monoclinic Sn3Y4Ge in Cm, monoclinic
functional: HSE06 hybrid DFT
near-Fermi-level density of states (DOS, window half-width ≈ 0.4 eV): 0.430 states/eV per atom
maximum zone-centre phonon frequency ω_max of the modelled cell: 192.4 1/cm
formation energy referenced to the Cmcm phases of YSn and YGe: 24.89 meV atom⁻¹

Fe6MnPdB4 in Amm2
functional: BEEF-vdW
near-Fermi-level density of states (DOS, window half-width ≈ 0.4 eV): 0.717 states/eV per atom
spin polarization P close to the Fermi level: -16.67 %
maximum spin magnetic moment on a single atom: 2.321 μB
formation energy referenced to the Fmm2 phases of Fe3MnB2 and Fe3PdB2: -4.506 meV atom⁻¹

tetragonal NiRu2W in P4/mmm, tetragonal
functional: r²SCAN-L
near-Fermi-level density of states (DOS, window half-width ≈ 0.4 eV): 0.711 states/eV per atom

tetragonal ZrGeSb in P4/nmm, tetragonal
functional: DFT (PBEsol)
near-Fermi-level density of states (DOS, window half-width ≈ 0.4 eV): 0.343 states/eV per atom
maximum zone-centre phonon frequency ω_max of the modelled cell: 219.9 1/cm

rhombohedral Sn6AuNi5 in R-3, rhombohedral, at 8 GPa
functional: DFT-LDA
near-Fermi-level density of states (DOS, window half-width ≈ 0.4 eV): 0.436 states/eV per atom

monoclinic SnPd2Ca in C2/m, monoclinic
functional: optB88-vdW
near-Fermi-level density of states (DOS, window half-width ≈ 0.4 eV): 0.500 states/eV per atom

monoclinic GaIn3Y4Se2 in Pm, monoclinic
functional: r2SCAN meta-GGA
near-Fermi-level density of states (DOS, window half-width ≈ 0.4 eV): 0.223 states/eV per atom
maximum zone-centre phonon frequency ω_max of the modelled cell: 228.7 1/cm
formation energy referenced to the R-3m phases of Y2Ga2Se and Y2In2Se: 9.565 meV atom⁻¹

monoclinic Ga2AlMoSc2 in C2/m, monoclinic
functional: DFT (PBEsol)
near-Fermi-level density of states (DOS, window half-width ≈ 0.4 eV): 0.704 states/eV per atom
modulus of rigidity (Hill average): 67.84 GPa
Hill-averaged Young's modulus: 170.1 GPa
maximum zone-centre phonon frequency ω_max of the modelled cell: 398.1 1/cm
formation energy referenced to the R-3m phases of Sc2MoAl3 and Sc2MoGa3: -8.246 meV atom⁻¹
Poisson's ratio ν_H in the Hill approximation: 0.254